Computed values

Within DFT (r2SCAN), trigonal hafnium tantalum niobium carbide (HfTaNb2C2) (No. 156) is found to have a (ρλ)_c of 13.70 10⁻¹⁶ Ω m².
Within DFT (r2SCAN), tetragonal Ca2Ni intermetallic (No. 140) is found to have a (ρλ)_c of 15.98 10⁻¹⁶ Ω m².
Within DFT-PBEsol, tetragonal TiCuAl intermetallic (No. 129) is found to have a (ρλ)_c of 19.43 10⁻¹⁶ Ω m², an isotropic Poisson ratio (VRH) of 0.299, a polycrystalline P-wave velocity of 6.246 km/s, a transverse wave speed c_T in a polycrystalline solid of 3.341 km/s and a Debye temperature Θ_D from the average sound velocity of 458.5 K.
Zr3C2 (R-3m) (on the lattice of Ta3C2) was studied in DFT-PBEsol, where its (ρλ)_c equals 14.19 10⁻¹⁶ Ω m².
Within DFT (r2SCAN), tetragonal Sr4PtAu intermetallic (No. 123) (remark: doubtful) is found to have a (ρλ)_c of 24.54 10⁻¹⁶ Ω m².
Within DFT (r2SCAN), trigonal PdAuAgSn2 intermetallic (No. 156) is found to have a (ρλ)_c of 21.77 10⁻¹⁶ Ω m².
Within DFT (r2SCAN), trigonal Ni2Cu3 intermetallic (No. 164) is found to have a (ρλ)_c of 10.62 10⁻¹⁶ Ω m².
Within DFT (r2SCAN), hexagonal CaCd5 intermetallic (No. 191) (same cell size and shape as CaAu5) is found to have a (ρλ)_c of 12.62 10⁻¹⁶ Ω m².